Q: What does PET-MAD-S 1.6 (machine-learned potential) give for LiRhIn₂ (Fm3̄m)?
A: The volume is 16.8 Å³ per atom.